LaPd6As4 (P-6m2) / r²SCAN / real part of the relative permittivity at 633 nm -1.9 / imaginary part of the dielectric function at 633 nm 12
MoFe4Cu (F-43m) / r²SCAN / real part of the relative permittivity at 633 nm 1.4 / imaginary part of the dielectric function at 633 nm 28
Mg2VNi9 (P4/mmm) / r²SCAN / real part of the relative permittivity at 633 nm -15 / imaginary part of the dielectric function at 633 nm 32
FePt2Ag (R-3m) / r²SCAN / real part of the relative permittivity at 633 nm -12 / imaginary part of the dielectric function at 633 nm 18
BaNiRh2 (R-3m) / r²SCAN / real part of the relative permittivity at 633 nm -6.9 / imaginary part of the dielectric function at 633 nm 14
HfAu4In (C2/m) / r²SCAN / real part of the relative permittivity at 633 nm -0.68 / imaginary part of the dielectric function at 633 nm 31
Ba3Rh2Sn3 (Cmcm) / r²SCAN / real part of the relative permittivity at 633 nm -1.2 / imaginary part of the dielectric function at 633 nm 12
YAgGa3 (I-4m2) / r²SCAN / real part of the relative permittivity at 633 nm 0.42 / imaginary part of the dielectric function at 633 nm 21
Ta2CuAu (Pmm2) / r²SCAN / real part of the relative permittivity at 633 nm 8.8 / imaginary part of the dielectric function at 633 nm 21
Y3Mg3RhPt2 (P-62m) / r²SCAN / real part of the relative permittivity at 633 nm -6.1 / imaginary part of the dielectric function at 633 nm 13
Mg3Pd2Sn (P4/mmm) / r²SCAN / real part of the relative permittivity at 633 nm -22 / imaginary part of the dielectric function at 633 nm 16
Sc6Cu5Zn (Cmmm) / r²SCAN / real part of the relative permittivity at 633 nm -1.9 / imaginary part of the dielectric function at 633 nm 7.8
Ca3Ag4Si2 (C2/m) / r²SCAN / real part of the relative permittivity at 633 nm -3.9 / imaginary part of the dielectric function at 633 nm 21
VFeCo2 (P4/mmm) / r²SCAN / real part of the relative permittivity at 633 nm -0.56 / imaginary part of the dielectric function at 633 nm 45
MgIn (R-3m) / r²SCAN / real part of the relative permittivity at 633 nm -9.2 / imaginary part of the dielectric function at 633 nm 19
LiBaPt2Sn2 (P-3m1) / r²SCAN / real part of the relative permittivity at 633 nm -1.4 / imaginary part of the dielectric function at 633 nm 12